Formula & Space group & Theory & Remark & Result \\
\hline
ordered CsUO$_3$Br$_{0.5}$Cl$_{0.5}$ & Pm & PBEsol & - & average electronic part of the relative permittivity 3.753; long-wavelength index of refraction (isotropic average) 1.937 \\
ZnGaAlO$_4$ & Imma & AK13 & - & average electronic part of the relative permittivity 3.325; long-wavelength index of refraction (isotropic average) 1.823 \\
ThZr$_2$O$_6$ & C2/m & r²SCAN+D3(BJ)-ATM & - & average electronic part of the relative permittivity 4.165; long-wavelength index of refraction (isotropic average) 2.041 \\
ordered AlAs$_{0.5}$Sb$_{0.5}$ & I$\bar{4}$2d & GAM & doubtful & average electronic part of the relative permittivity 11.06; long-wavelength index of refraction (isotropic average) 3.326 \\
LuAlTa$_2$O$_8$ & P2 & PBEsol & - & average electronic part of the relative permittivity 4.756; long-wavelength index of refraction (isotropic average) 2.181 \\
Na4Ag2I5Cl & C2/m & PBEsol & - & average electronic part of the relative permittivity 4.306; long-wavelength index of refraction (isotropic average) 2.075 \\
BaGa$_4$O$_7$ & P6$_3$/m & PBEsol & - & average electronic part of the relative permittivity 3.856; long-wavelength index of refraction (isotropic average) 1.964; signed birefringence (n$_ε$ − n$_ω$) -0.008 \\
Li$_2$ZnSiSeSTe$_2$ & P1 & PBEsol & - & average electronic part of the relative permittivity 6.708; long-wavelength index of refraction (isotropic average) 2.590 \\